{"formula": "In3PAs2", "sg": "P3m1", "case": "P3m1-ordered, unlike-pair fraction 17%", "xc": "PET-OMat-S (machine-learned potential)", "energy relative to the P63mc order [meV/atom]": -0.342}
{"formula": "TaSSe", "sg": "P-3m1", "case": "P-3m1-ordered, unlike-pair fraction 10%", "xc": "PBE+D3(BJ)", "energy relative to the P63mc order [meV/atom]": 3.146}